Crystal	Symmetry	System	Functional	Result
CoNiGeSi3	R3m	-	GGA-PBE	cell volume per atom 13.6 Å³ per atom
CaF2-type cobalt disilicide	-	(111) surface plane, 9.3 Å thick film	LDA	density of states N(E) averaged over approximately EF ± 0.2 eV 0.714 states/eV per atom